Simulation summary

Cu(hfac)(vtms) adsorbed on Al-terminated θ-CuAl2(001) precovered with 15.9 Al per nm², 1.83 nm² cell, hfac: hexafluoroacetylacetonate, vtms: vinyltrimethylsilane, SiC5H12 by rev-vdW-DF2 (remark: the surface itself rearranges; a bond is so stretched that an adsorbate may be little more than its pieces; an adsorbed state may be short-lived; it may split as it lands) => shortest Cu–Al bond length between adsorbate and surface 2.44 Å, shortest O–Al bond length between adsorbate and surface 1.80 Å, shortest C–Al bond length between adsorbate and surface 2.12 Å, adsorbate Cu–C bond length 2.18 Å, max. C-C bond length (adsorbate) 1.52 Å, longest carbon-silicon bond length in the adsorbate 1.89 Å